We ran r2SCAN+rVV10 on a (111)-oriented Cu₂PtGa surface (No. 123) and found that its specific surface energy is 1.5 J/m².
When Hᵢ in RhP₂O₆ (No. 15) is calculated with the study of a defect (r2SCAN, against HSE06's band edges), the formation energy of the defect with the Fermi level at mid-gap, under growth conditions that favour it is 1.59 eV.
When MgSc₈(SH)₆Se₂S₈ (No. 5) is calculated with r²SCAN, the signed distance to the hull of all other phases (positive above) is 50 meV per atom.
When In₃Zr₆N₄ (No. 194) is calculated with r²SCAN, the cohesive energy is 5.95 eV atom⁻¹ and the D(EF) is 0.652 per eV per atom.
We ran LAK on Mg₁₂Be₁₂Al₃Si₂₂P₄₇ (No. 1) and found that its ΔEf is -0.4 eV atom⁻¹.
We ran r²SCAN on PbHfO₄ (No. 13) and found that its K0 is 162 GPa.
When interstitial He in Ni8IrAl8Si2 (R-3m) is calculated with GGA-PBEsol, the single-atom helium binding energy in the host is -1.40 eV, the volume change on inserting one He atom is 3.4 Å3 and the net cell magnetic moment change ΔM for one added He atom is 0.00 μ_B.
When Pt5Ga3 (Pbam) is calculated with r²SCAN, the crystal density is 16.52 g/cm^3, the signed distance to the hull of all other phases (positive above) is 21 meV per atom, the cohesive energy is 5.21 eV atom⁻¹ and the D(EF) is 0.29 per eV per atom.
We ran HSE on Zn₃(AsO₄)₂ (No. 14) and found that its calculated Eg (direct) is 4.54 eV and its calculated Eg^SOC is 4.38 eV.
When K5Ba3Bi4Hf4O24 (P-43m) is calculated with r²SCAN, the ΔEf is -2.4 eV atom⁻¹.
When Sr2OSe (Pmmn) is calculated with the study of doping limits (r2SCAN, against HSE06's band edges), the p-type pinning energy relative to the VBM is -0.17 eV and the depth of the n-type pinning level below the bottom of the conduction band is -0.80 eV.
When the (310) surface of Nb3Al2C (P4132) is calculated with r2SCAN+rVV10, the specific surface energy is 2.8 J/m².